{"formula": "WTi4", "sg": "C2/m", "xc": "PBEsol", "frequency of the lowest Γ-point optical mode (negative values denote imaginary frequencies) [1/cm]": 105.8}
{"formula": "Co1 Li1 Sn1 Ti1", "sg": "No. 216", "xc": "optPBE-vdW", "frequency of the lowest Γ-point optical mode (negative values denote imaginary frequencies) [1/cm]": 196.5}
{"formula": "In4 Ni3 Pd1 Sr4", "sg": "No. 6", "xc": "optPBE-vdW", "density of states within about 0.4 eV of the Fermi energy [states/eV per atom]": 0.636}
{"formula": "Se5 Ta2", "sg": "No. 59", "case": "-3% biaxial strain in the (001) plane", "xc": "GLLB-SC", "me* [m_0]": 0.36}
{"formula": "Be1 Pb4 S5", "sg": "No. 166", "xc": "r2SCAN", "calculated density [g cm⁻³]": 7.034, "mean nearest-neighbour distance [Å]": 2.833, "lattice constant a [Å]": 4.006, "length of lattice vector c [Å]": 50.85, "average distance from the Be site to its 6 nearest neighbors [Å]": 2.589}
{"formula": "W6Co6C", "sg": "Fd-3m", "xc": "PBE", "heat of formation [eV atom⁻¹]": -0.07}
{"formula": "AlRh", "sg": "C2/m", "experimental value": "AlRh (Pm-3m): density = 8.1 g/cm³ (X-ray)", "xc": "r2SCAN", "calculated density [g cm⁻³]": 7.256, "mean nearest-neighbour distance [Å]": 2.491, "lattice constant a [Å]": 12.26, "unit cell dimension b [Å]": 4.053, "length of lattice vector c [Å]": 7.005, "angle β between the conventional lattice vectors a and c [°]": 121.3}
{"formula": "Mo3 Ti1", "sg": "No. 225", "xc": "r2SCAN", "B0 [GPa]": 231}